{"formula": "TiSn3O8", "sg": "Cmmm", "xc": "the study of doping limits (r²SCAN, against HSE06's band edges)", "p-type doping limit above the VBM [eV]": 1.04, "depth of the n-type pinning level below the bottom of the conduction band [eV]": -0.67}
{"formula": "Zn15Os(CO3)16", "sg": "R-3", "xc": "the study of doping limits (r²SCAN, against HSE06's band edges)", "p-type doping limit above the VBM [eV]": -2.17, "depth of the n-type pinning level below the bottom of the conduction band [eV]": 3.60}
{"formula": "Zn3W3O8", "sg": "R3m", "xc": "the study of doping limits (r²SCAN, against HSE06's band edges)", "p-type doping limit above the VBM [eV]": -1.89, "depth of the n-type pinning level below the bottom of the conduction band [eV]": 1.05}
{"formula": "marcasite-type FeP2", "xc": "the study of doping limits (r²SCAN, against HSE06's band edges)", "p-type doping limit above the VBM [eV]": 0.01, "depth of the n-type pinning level below the bottom of the conduction band [eV]": -0.88}
{"formula": "Cd3In3As2PSe3", "sg": "Pmm2", "xc": "the study of doping limits (r²SCAN, against HSE06's band edges)", "p-type doping limit above the VBM [eV]": 0.33, "depth of the n-type pinning level below the bottom of the conduction band [eV]": -0.71}
{"formula": "In4AlAs5", "sg": "R3m", "xc": "the study of doping limits (r²SCAN+rVV10, against HSE06's band edges)", "p-type doping limit above the VBM [eV]": -0.55, "depth of the n-type pinning level below the bottom of the conduction band [eV]": -0.88}
{"formula": "BiSiTe3", "sg": "R-3", "xc": "the study of doping limits (r²SCAN+rVV10, against HSE06's band edges)", "p-type doping limit above the VBM [eV]": -0.35}
{"formula": "AgF3", "sg": "C2/c", "xc": "the study of doping limits (r²SCAN, against HSE06's band edges)", "p-type doping limit above the VBM [eV]": -0.57, "depth of the n-type pinning level below the bottom of the conduction band [eV]": -0.74}